First-principles data

compound  space group  case  functional  remark  result
trigonal Y3NiIn5  P31m, no. 157  Vac_In× center (12-fold site), 27-atom cell, μ_i = μ_i(pure element)  HSE06  doubtful: it includes the strain energy of another functional's geometry  ΔE_f 1.93 eV
Sr2Zn3O5  Immm  (010) surface, 8.4 Å film  HSE06  -  ionisation energy 5.22 eV
triclinic MnAsSeS3  P-1, no. 2  -  rev-vdW-DF2  -  E_form -0.38 eV per atom
UFe2CSi  Cmcm  Ge substituting for Si, 16.7% Ge  r2SCAN  doubtful  N(E) within ~0.4 eV of E_F 0.834 states/eV per atom; degree of spin polarisation around E_F 24.21 %; total magnetization of the cell 3.86 μ_B; largest on-site spin moment 1.670 μ_B
CaLaS2  -  film, in (110) orientation,, approx. thickness: 12 Å, orientation: {100} (parent cubic basis)  PBEsol  -  N(E) within ~0.2 eV of E_F 0.344 states/eV per atom
monoclinic Ga2S3 (gallium sesquisulfide)  Cm, no. 8  -  PBEsol  -  min. internuclear distance 2.188 angstrom
tetragonal Cu4As  I4/m, no. 87  (1 0 1) surface, film 9.3 angstroms in thickness  PBEsol  -  N(E) within ~0.2 eV of E_F 0.272 states/eV per atom
orthorhombic ordered Sn0.25Ge0.75  Pmm2, no. 25  -  PET-MAD-S 1.6 (machine-learned potential)  -  E_form 0.06 eV per atom
tetragonal Y2RuPt3Ga4  P-4m2, no. 115  Y_i× center, 30-atom cell, μ_i = μ_i(pure element)  HSE06  doubtful: it includes the strain energy of another functional's geometry  ΔE_f 3.15 eV
tetragonal TiS2 (titanium(IV) sulfide)  I41/amd, no. 141  Sc_Ti center, 1 in every 8 substituted  optB88-vdW  -  substitutional energy -0.36 eV
Mg2PN3  Cmc21  Sb substituting for Mg, 6.25% Sb  r2SCAN+D3(BJ)-ATM  -  total magnetization of the cell 1 μ_B; largest on-site spin moment 0.173 μ_B
rhombohedral LiFeTi2O6  R3, no. 146  Cd_Li center, 1 in every 4 substituted  r2SCAN  not the ground state  theoretical maximum bandgap in the neighbourhood of the Fermi energy 1.750 eV; theoretical highest occupied to lowest unoccupied eigenvalue gap 0.000 eV
Sr2InSn  P21/m  Ca substituting for Sr (next to 4 In and 3 Sn), 1 in 16  r2SCAN+D3(BJ)-ATM  -  N(E) within ~0.4 eV of E_F 0.483 states/eV per atom
KBaVF6  P3m1  neutral K interstitial, 27-atom cell  r2SCAN  -  total magnetization of the cell 7 μ_B; largest on-site spin moment 2.061 μ_B
CsTe2O6  Fd-3m  neutral Te vacancy, 36-atom cell  HSE12+SOC  doubtful: the run may have ended in a false, metastable or unconverged electronic or spin state  N(E) within ~0.4 eV of E_F 0.209 states/eV per atom
orthorhombic AgInSbS4  Imma, no. 74  -  HSE06  -  theoretical band gap 0.00 eV
NaO2Cl  C2/c  (100) surface, 14.5 Å film  r2SCAN  -  theoretical direct band gap 3.046 eV
Ta2Te2Se  -  2D form  HSE06  -  theoretical highest occupied to lowest unoccupied eigenvalue gap 0.000 eV
monoclinic Sn3GeSSe7  Cm, no. 8  -  PET-MAD-S 1.6+D3(BJ) (machine-learned potential)  without LO-TO splitting  highest optical phonon frequency at Γ 308 1/cm
monoclinic CsTaSBr4  C2, no. 5  (1 0 0) surface, film 16.9 angstroms in thickness  r2SCAN  -  electron affinity (EA) 4.54 eV
Ni2AuIn  P4/mmm  Ag substituting for Au, 1 in 8  WC  doubtful: the average over energy may be far from the value at the Fermi level itself, and can even change the other way  N(E) within ~0.4 eV of E_F 0.587 states/eV per atom
tetragonal Fe2Co3Pt5  P4/mmm, no. 123  -  PBEsol  -  E_form -0.12 eV per atom
trigonal Sc3Pd2Ni  P-3m1, no. 164  (10-10) surface, film 11.8 angstroms in thickness  PBEsol  -  N(E) within ~0.2 eV of E_F 0.725 states/eV per atom
triclinic In5AlAs4Sb2  P1, no. 1  Se_Sb center (next to 1 Al and 3 In), 1 in every 4 substituted  r2SCAN  doubtful  substitutional energy -0.37 eV
hexagonal Hf5Ge3  P63/mcm, no. 193  -  LDA  -  N(E) within ~0.4 eV of E_F 0.514 states/eV per atom
tetragonal BaMgGa3  I-4m2, no. 119  -  OFR2  doubtful: it includes the strain energy of another functional's geometry  E_form -0.44 eV per atom
SrAgO2  P4/mmm  N substituting for O, 1 in 16  PBEsol  -  substitutional energy 4.40 eV
hexagonal Zr2NiP2  P63/mmc, no. 194  -  SevenNet-0 (machine-learned potential)  -  mean atomic volume 16.3 Å^3/atom
triclinic SrV4O10  P-1, no. 2  Pd_V center (site 2 of 4), 1 in every 8 substituted  PBEsol+DMFT  -  largest paramagnetic-state d-shell local moment at long times 0.920 μ_B; highest instantaneous on-site magnetic moment of the d electrons 1.614 μ_B
cubic TaW2Mo  Fm-3m, no. 225  (1 1 0) surface, film 4.5 angstroms in thickness  PBEsol  -  electron work function 4.60 eV
Au3Ga2Al  Pmmn  (001) surface, 10.5 Å film  HSE06  -  theoretical band gap 0.00 eV
NbNi8  -  film, in (100) orientation,, approx. thickness: 11 Å, orientation: {110} (parent cubic basis)  PBEsol  -  theoretical band gap 0.00 eV